DFT results

| compound | space group | system | method | result |
|---|---|---|---|---|
| RbZnInP2 | C2/m | - | DFT (r2SCAN) | cell volume per atom 25.2 Å³/atom |
| YSn2 | Cmcm | - | DFT (r2SCAN) | compression modulus 63 GPa |
| TlGdAgTe4 | P4/nmm | - | r2SCAN+rVV10 | largest site-resolved magnetic moment 7.06 μ_B; saturation magnetization 0.00 T; magnitude of the spin polarisation P at the Fermi energy 0.0 %; min(E_non-FM) − EFM -4 meV per magnetic atom |
| Li6MgCo2O7 | P-31m | spin-unpolarized | DFT (r2SCAN) | cell volume per atom 9.2 Å³/atom |
| δ-LiAlO2 | - | - | DFT (r2SCAN) | shear elastic modulus 142.5 GPa; Young's modulus (Y) 335 GPa |
| K2MnIrO6 | Fm-3m | - | DFT (PBE) | formation enthalpy -1.19 eV atom⁻¹ |
| Ta4NbGe3B | P-31m | spin-unpolarized | DFT (PBE) | mass density 12.51 g/cm³; atomisation energy per atom 6.81 eV atom⁻¹; total density of states (TDOS) at EF 0.49 per eV per atom |
| NbSe2Br2 | P-1 | - | hybrid DFT (HSE06) | calculated Eg^dir 1.95 eV |
| Th3Ni3Bi4 | I-43d | - | r2SCAN+rVV10 | mass density 12.23 g/cm³; decomposition energy (negative if stable) -137 meV atom⁻¹; atomisation energy per atom 5.14 eV atom⁻¹ |
| KPS3 | Immm | - | DFT (r2SCAN) | formation enthalpy -0.80 eV atom⁻¹ |
| LiNbO3-type FeScO3 | - | - | r2SCAN+rVV10 | average potential for lithium uptake down to 0.05 V 1.69 V; Li storage capacity down to 0.05 V 540 mAh/g; relative volume change upon reaction with lithium down to 0.05 V 41 % |
| PbMn2O3(CO3) | P1 | - | r2SCAN+rVV10 | formation enthalpy -1.78 eV atom⁻¹ |